Simulation summary

Mg3MoN4 (Pmn21) was studied in r²SCAN+U, scaled to measurement, where its photoluminescence (PL) emission energy of divalent manganese from r2SCAN with a Hubbard U correction equals 2.18 eV. Within r²SCAN+U, scaled to measurement, spinel ZnAl₂S₄ is found to have a photoluminescence (PL) emission energy of divalent manganese from r2SCAN with a Hubbard U correction of 2.14 eV.